## C1 N1 Ti2 in I41/amd, No. 141, vacancy-assisted Be migration, ordered alloy, substitutional on the Ti site, paired with a Ti vacancy
PBEsol on r²SCAN geometries results
remark: not checked against measurements; activation energies built on it missed their lab check
migration energy for three-dimensional diffusion: 3.57 eV
energy of the highest solute–vacancy exchange transition state above the lowest-energy solute–vacancy pair: 3.57 eV

## nickel, diffusion of the Cr_Ni-V_Ni complex, path: the lowest for long-range travel
RPBE results
diffusion barrier: 1.01 eV